Simulation summary

SnPb4SSe4 (100) (C2/m), 12.3-Å-thick slab / DFT (PBEsol) / specific surface energy: 0.43 J m⁻²
Lu2CaO4 (Fd-3m), neutral oxygen vacancy, supercell size: 28 atoms / B3PW91 / calculated max. energy gap near E_F: 3.034 eV / calculated energy separation between the highest filled and lowest empty states: 2.687 eV
ZnAg4Sc5 (110) (P4/mmm), 4.8-Å-thick slab / r2SCAN+D3(BJ) / electronic density of states near the Fermi level (within about 0.2 eV): 1.190 states/eV per atom
NbS2, substitutional phosphorus on the sulfur site in a sheet, 1 of 24 replaced / DFT-LDA (remark: doubtful: it includes the strain energy of another functional's geometry) / substitutional energy: 2.09 eV